Computed values

1. Ga5N3P2 in R3m, +3% (0001) biaxial strain: r2SCAN theoretical band gap 0.0 eV
2. Ba4SnF10 in I4/m: HSE06 theoretical band gap 6.1 eV
3. Zr9Pd11 in I4/m, at 16 GPa: LDA theoretical band gap 0.0 eV
4. Ge2STe in R3m: PBEsol theoretical band gap 0.3 eV
5. NiPdAuZn3 in I4/mmm, +1.5% biaxial strain in the (110) plane: HSE06 theoretical band gap 0.0 eV
6. C4H12P10S8 in P-1, at 2 GPa: HSE06+D3(BJ) theoretical band gap 0.8 eV
7. TaMo6 in Fmmm: HSEsol theoretical band gap 0.0 eV
8. Mo6Pt7 in R-3m: OFR2 theoretical band gap 0.0 eV
9. Y4V3GaO12 in P-1, using the Y4Al3GaO12 cell parameters: PBEsol theoretical band gap 0.0 eV
10. Co3Al2 in P4/mmm: OFR2 theoretical band gap 0.0 eV
11. Si3C4 in C2/m, shear strain of +4.5% between the [100] and [010] directions: PBE0 theoretical band gap 2.0 eV
12. Hg3MgS4 in Amm2, shear strain of +2.4% between the [001] and [010] directions: HSE06 theoretical band gap 1.1 eV
13. NbIr in P4/mmm: HSEsol theoretical band gap 0.0 eV [measured: NbIr (phase not stated): band gap = 0 eV (a metal, no gap)]
14. Cd6SnS3Se4 in Cm, -2% biaxial strain in the (001) plane: PBEsol theoretical band gap 0.0 eV
15. palladium dichloride in Pa-3: HISS theoretical band gap 0.0 eV
16. D1a WNi4: HISS theoretical band gap 0.0 eV
17. BaCu2Bi4 in Cmmm, +0.8% (010) biaxial strain: rev-vdW-DF2 theoretical band gap 0.0 eV
18. WSnPtS6 in P3m1, using the VSnPtS6 cell parameters: rev-vdW-DF2 theoretical band gap 0.0 eV
19. AgBi3O6 in P2/m, using the CuBi3O6 cell parameters: optB88-vdW+U theoretical band gap 0.7 eV
20. V5Ru2Fe in I4/mmm, under uniaxial strain of -2% in the [001] direction: r2SCAN theoretical band gap 0.0 eV
21. stannite-type AZTS, at 4.5 GPa: r²SCAN0 theoretical band gap 2.4 eV
22. CaSn2S3 in P-3m1: HSE06 theoretical band gap 1.0 eV
23. Cu7Au in P-6m2: PBEsol theoretical band gap 0.0 eV
24. La6MoO12 in R-3: r2SCAN theoretical band gap 2.8 eV
25. Pb5SSe3Te in R3m: PBEsol theoretical band gap 0.3 eV
26. dialuminum triselenide in Pna2_1: r2SCAN theoretical band gap 1.6 eV [measured: Al2Se3 (α): band gap = 3.1 eV]
27. Ta5WCo6 in Immm: HSEsol theoretical band gap 0.0 eV
28. K4Ag3AuZr2S8 in C2, [001] axis strained by +1.6%, remaining dimensions unchanged: PBE0-1/3 theoretical band gap 3.8 eV
29. β-molybdenum monoboride in Cmcm, under uniaxial strain of +0.8% in the [010] direction: HSE06 theoretical band gap 0.0 eV [measured: unstrained MoB (β, Cmcm): band gap = 0 eV (metallic, no gap)]
30. Li2CP2 in I4/mmm: PBEsol theoretical band gap 0.9 eV
31. ZrTiSi2 in Pmm2, at 3 GPa: PBEsol theoretical band gap 0.0 eV
32. LaHfSbO6 in P312: BLYP theoretical band gap 2.5 eV